{"compound": "InSbSe2", "space_group": "R-3m, rhombohedral", "method": "PET-OMAD-S (machine-learned potential)", "ΔE_f [eV per atom]": -0.3}
{"compound": "KGaSe2", "space_group": "C2/c", "method": "PET-OMat-S+D3(BJ) (machine-learned potential)", "ΔE_f [eV per atom]": -0.9}
{"compound": "IrRhZnSn", "space_group": "F-43m", "method": "r2SCAN+SOC", "remark": "doubtful: it includes the strain energy of another functional's geometry", "ΔE_f [eV per atom]": -0.3}
{"compound": "Y4Si5Ge", "space_group": "C2/m, monoclinic", "method": "GGA-PBEsol", "ΔE_f [eV per atom]": -0.8}